Calculated properties

Crystal, Symmetry, Method, Result
Cu2MnTe2, #216, r2SCAN+rVV10, crystal density 6.79 g/cm3; decomposition energy ΔE_d (compound minus competing phases) 30 meV/atom; atomization energy per atom 3.58 eV/atom; density of states at the Fermi level 0.00 per eV per atom
TiV2O7, #12, r2SCAN, crystal density 2.28 g/cm3; decomposition energy ΔE_d (compound minus competing phases) 23 meV/atom; atomization energy per atom 6.12 eV/atom
PCl9, C2, r2SCAN+rVV10, crystal density 1.92 g/cm3; decomposition energy ΔE_d (compound minus competing phases) 18 meV/atom; atomization energy per atom 2.10 eV/atom
LiHCl2, #8, optB86b-vdW, crystal density 1.69 g/cm3; decomposition energy ΔE_d (compound minus competing phases) 35 meV/atom
NiPtGe2O6, Cmmm, r2SCAN+U, crystal density 7.98 g/cm3; density of states at the Fermi level 0.132 per eV per atom
RhAl2, #123, r2SCAN, crystal density 5.20 g/cm3; decomposition energy ΔE_d (compound minus competing phases) 127 meV/atom; atomization energy per atom 4.96 eV/atom; density of states at the Fermi level 0.40 per eV per atom
ScW4Al8, #139, r2SCAN, crystal density 7.51 g/cm3; decomposition energy ΔE_d (compound minus competing phases) 120 meV/atom; atomization energy per atom 5.11 eV/atom; density of states at the Fermi level 0.50 per eV per atom
LuYMgCd, #216, r2SCAN, crystal density 6.46 g/cm3; decomposition energy ΔE_d (compound minus competing phases) 13 meV/atom; atomization energy per atom 3.02 eV/atom; density of states at the Fermi level 0.88 per eV per atom
GeSi2O6, #121, r2SCAN, crystal density 2.18 g/cm3; atomization energy per atom 5.93 eV/atom
trirutile Fe2TeO6, -, r2SCAN+U, crystal density 5.72 g/cm3; decomposition energy ΔE_d (compound minus competing phases) -97 meV/atom
Mg2FeSb2, #122, r2SCAN, crystal density 4.21 g/cm3; atomization energy per atom 2.78 eV/atom
Mn2V3O5, #71, r2SCAN+U, crystal density 5.45 g/cm3